Simulation summary

Be at the bcc Mo Σ5 (210)[001] symmetric tilt GB, lowest-energy interstitial site, one solute atom per 0.89 nm²; r2SCAN meta-GGA (remark: this method missed its lab check); segregation energy ΔE_seg from a bulk Mo substitutional site (negative if bound) -0.65 eV